Cu₂SiTe₃ (Cc) | the study of doping limits (r2SCAN+rVV10, against HSE06's band edges) | E_pin(p-type) − E_VBM -0.73 eV | n-type dopability limit below the conduction-band minimum (CBM) 0.63 eV
macedonite (PbTiO₃) | the study of doping limits (r2SCAN, against HSE06's band edges) | E_pin(p-type) − E_VBM 0.27 eV | n-type dopability limit below the conduction-band minimum (CBM) 0.57 eV
Li₃Y₄AgSe₈ (R3̄m) | the study of doping limits (r2SCAN, against HSE06's band edges) | E_pin(p-type) − E_VBM 0.74 eV | n-type dopability limit below the conduction-band minimum (CBM) 1.19 eV | lower of the two doping limits, each measured into the gap from its band edge 0.74 eV
Sr₃SnO (R3̄m) | the study of doping limits (r2SCAN+rVV10, against HSE06's band edges) | E_pin(p-type) − E_VBM -0.93 eV | n-type dopability limit below the conduction-band minimum (CBM) -0.11 eV
Ba3SrO4 (R-3m) | the study of doping limits (r2SCAN, against HSE06's band edges) | E_pin(p-type) − E_VBM 0.40 eV | n-type dopability limit below the conduction-band minimum (CBM) -0.57 eV
Na4P2Se6 (P-1) | the study of doping limits (r2SCAN+rVV10, against HSE06's band edges) | E_pin(p-type) − E_VBM 0.92 eV | n-type dopability limit below the conduction-band minimum (CBM) 0.82 eV | lower of the two doping limits, each measured into the gap from its band edge 0.82 eV
TeO₃ (P2₁/m) | the study of doping limits (r2SCAN+rVV10, against HSE06's band edges) | E_pin(p-type) − E_VBM 1.38 eV | n-type dopability limit below the conduction-band minimum (CBM) -2.25 eV
KNaIn2S4 (R-3m) | the study of doping limits (r2SCAN, against HSE06's band edges) | E_pin(p-type) − E_VBM 0.70 eV | n-type dopability limit below the conduction-band minimum (CBM) 0.60 eV
La2Bi4Al3Ir3O18 (P-3) | the study of doping limits (r2SCAN, against HSE06's band edges) | E_pin(p-type) − E_VBM -0.33 eV | n-type dopability limit below the conduction-band minimum (CBM) 2.36 eV
Hf₂(CN₂)N₂ (P3̄m1) | the study of doping limits (r2SCAN, against HSE06's band edges) | E_pin(p-type) − E_VBM 0.69 eV | n-type dopability limit below the conduction-band minimum (CBM) 0.57 eV
Cs2O (P-3m1) | the study of doping limits (r2SCAN+rVV10, against HSE06's band edges) | E_pin(p-type) − E_VBM 0.21 eV | n-type dopability limit below the conduction-band minimum (CBM) -0.53 eV
NdAl₃C₃ (R3m) | the study of doping limits (r2SCAN+rVV10, against HSE06's band edges) | E_pin(p-type) − E_VBM 0.64 eV | n-type dopability limit below the conduction-band minimum (CBM) -1.04 eV
TaCu7P4 (P-43m) | the study of doping limits (r2SCAN, against HSE06's band edges) | E_pin(p-type) − E_VBM -0.46 eV | n-type dopability limit below the conduction-band minimum (CBM) 0.42 eV
chalcopyrite MgSnSb₂ | the study of doping limits (r2SCAN+rVV10, against HSE06's band edges) | E_pin(p-type) − E_VBM 0.14 eV | n-type dopability limit below the conduction-band minimum (CBM) 0.02 eV
ordered In₀.₂Ga₀.₇Al₀.₁As (P1) | the study of doping limits (r2SCAN+rVV10, against HSE06's band edges) | E_pin(p-type) − E_VBM -0.84 eV | n-type dopability limit below the conduction-band minimum (CBM) -0.28 eV
AgF3 (P21/c) | the study of doping limits (r2SCAN, against HSE06's band edges) | E_pin(p-type) − E_VBM -0.05 eV